Q: What does r2SCAN give for MgCdS₂ [C2/m, No. 12]?
A: The nearest neighbours (Mg–S) is 2.63 Å and the nearest neighbours (Cd–S) is 2.69 Å.

Q: What does r2SCAN give for Cu₃Zn₂Al [Cmmm, No. 65]?
A: The nearest neighbours (Cu–Al) is 2.53 Å and the nearest neighbours (Cu–Zn) is 2.54 Å.

Task: estimate the r2SCAN result for HfWSi [Pnma, No. 62].
Answer: nearest neighbours (W–Si) 2.51 Å and nearest neighbours (Hf–Si) 2.71 Å

Q: What does r2SCAN give for Cu₁₇Mg₇O₂₄ [Pmm2, No. 25]?
A: The nearest neighbours (Cu–O) is 1.90 Å and the nearest neighbours (Mg–O) is 2.01 Å.

Task: estimate the r2SCAN+rVV10 result for Rb₂UPuSe₄ [P2/m, No. 10].
Answer: nearest neighbours (U–Se) 2.94 Å, nearest neighbours (Pu–Se) 2.96 Å and nearest neighbours (Rb–Se) 3.43 Å

Task: estimate the r2SCAN result for MoCoGe [Pnma, No. 62].
Answer: nearest neighbours (Co–Ge) 2.33 Å and nearest neighbours (Mo–Ge) 2.58 Å

Task: estimate the r2SCAN result for Ho₅Os₄Ge₁₀ [P4/mbm, No. 127].
Answer: nearest neighbours (Os–Ge) 2.44 Å and nearest neighbours (Ho–Ge) 2.88 Å

Task: estimate the r2SCAN result for Th₂Ru₆C₅ [P4/mbm, No. 127].
Answer: nearest neighbours (C–C) 1.43 Å, nearest neighbours (Ru–C) 2.03 Å and nearest neighbours (Th–C) 2.68 Å

Q: What does r2SCAN give for Ni₈P₂S [C2/m, No. 12]?
A: The nearest neighbours (Ni–P) is 2.14 Å and the nearest neighbours (Ni–S) is 2.25 Å.

Task: estimate the r2SCAN+rVV10 result for Ag₂AuS₂ [I4/mmm, No. 139].
Answer: nearest neighbours (Au–S) 2.31 Å and nearest neighbours (Ag–S) 2.56 Å

Task: estimate the r2SCAN result for Rb2KIF6 [P-1].
Answer: nearest neighbours (I–F) 2.02 Å, nearest neighbours (K–F) 2.63 Å and nearest neighbours (Rb–F) 2.78 Å

Task: estimate the r2SCAN result for K₆InO₄ [P6₃mc, No. 186].
Answer: nearest neighbours (In–O) 2.10 Å and nearest neighbours (K–O) 2.69 Å

Task: estimate the r2SCAN result for CaNpP2 [R-3m].
Answer: nearest neighbours (Np–P) 2.81 Å and nearest neighbours (Ca–P) 2.97 Å

Task: estimate the r2SCAN result for U₂PN₂ [P3̄m1, No. 164].
Answer: nearest neighbours (U–N) 2.28 Å and nearest neighbours (U–P) 2.86 Å

Task: estimate the r2SCAN result for Y5Ga6 [Cmmm].
Answer: nearest neighbours (Ga–Ga) 2.41 Å and nearest neighbours (Y–Ga) 3.03 Å

Task: estimate the r2SCAN+rVV10 result for GeAtBr [P3m1, No. 156].
Answer: nearest neighbours (Ge–Br) 2.86 Å and nearest neighbours (Ge–At) 3.04 Å

Task: estimate the r2SCAN result for MgPd₆Pt [P4/mmm, No. 123].
Answer: nearest neighbours (Pd–Pd) 2.74 Å, nearest neighbours (Mg–Pd) 2.75 Å and nearest neighbours (Pd–Pt) 2.75 Å

Q: What does r2SCAN+rVV10 give for C₁₂H₁₂Cl₆Cu₂Zr [P2₁/m, No. 11]?
A: The nearest neighbours (C–H) is 1.08 Å, the nearest neighbours (Cu–C) is 2.12 Å, the nearest neighbours (Cu–Cl) is 2.29 Å and the nearest neighbours (Zr–Cl) is 2.44 Å.

Q: What does r2SCAN+rVV10 give for CaIn₄SnS₈ [R3m, No. 160]?
A: The nearest neighbours (In–S) is 2.51 Å, the nearest neighbours (Ca–S) is 2.63 Å and the nearest neighbours (Sn–S) is 2.71 Å.

Task: estimate the r2SCAN result for Ru₂ZnB [Cmcm, No. 63].
Answer: nearest neighbours (Ru–B) 2.13 Å and nearest neighbours (Zn–B) 2.37 Å

Task: estimate the r2SCAN+U+rVV10 result for MnSiF₆·6H₂O [P3̄, No. 147].
Answer: nearest neighbours (H–O) 0.97 Å, nearest neighbours (Si–F) 1.69 Å and nearest neighbours (Mn–O) 2.16 Å

Q: What does r2SCAN give for ZnAuF5 [P-1]?
A: The nearest neighbours (Zn–F) is 1.91 Å and the nearest neighbours (Au–F) is 1.93 Å.

Task: estimate the r2SCAN result for LaPtAg [Pnma, No. 62].
Answer: nearest neighbours (Pt–Ag) 2.88 Å and nearest neighbours (La–Pt) 3.02 Å

Q: What does r2SCAN give for NiRhIr [C2/m, No. 12]?
A: The nearest neighbours (Rh–Rh) is 2.55 Å and the nearest neighbours (Ni–Ir) is 2.59 Å.

Task: estimate the r2SCAN+U result for NaPu(HF2)2F2 [P21/c].
Answer: nearest neighbours (H–F) 1.12 Å, nearest neighbours (Na–F) 2.28 Å and nearest neighbours (Pu–F) 2.32 Å

Task: estimate the r2SCAN result for La₂MgAl₂ [Cmmm, No. 65].
Answer: nearest neighbours (Al–Al) 2.68 Å, nearest neighbours (Mg–Al) 3.20 Å and nearest neighbours (La–Al) 3.26 Å

Task: estimate the r2SCAN result for Ca₄NiPt [C2/c, No. 15].
Answer: nearest neighbours (Ca–Ni) 2.84 Å and nearest neighbours (Ca–Pt) 2.90 Å

Task: estimate the r2SCAN result for CaMg2SbN [P4/mmm].
Answer: nearest neighbours (Mg–N) 2.20 Å, nearest neighbours (Ca–N) 2.41 Å and nearest neighbours (Ca–Sb) 3.10 Å

Task: estimate the r2SCAN result for Y₂Ir₃CuGe₄ [P4̄m2, No. 115].
Answer: nearest neighbours (Ir–Ge) 2.41 Å, nearest neighbours (Cu–Ge) 2.48 Å and nearest neighbours (Y–Ir) 3.19 Å

Task: estimate the r2SCAN result for TaMnGaC [P3̄m1, No. 164].
Answer: nearest neighbours (Mn–C) 2.01 Å, nearest neighbours (Ta–C) 2.16 Å and nearest neighbours (Mn–Ga) 2.67 Å

Q: What does r2SCAN give for K2Zr(AsO4)2 [P-3]?
A: The nearest neighbours (As–O) is 1.66 Å, the nearest neighbours (Zr–O) is 2.09 Å and the nearest neighbours (K–O) is 2.60 Å.

Task: estimate the r2SCAN result for strontium aluminate (SrAl₂O₄) [Ama2, No. 40].
Answer: nearest neighbours (Al–O) 1.75 Å and nearest neighbours (Sr–O) 2.52 Å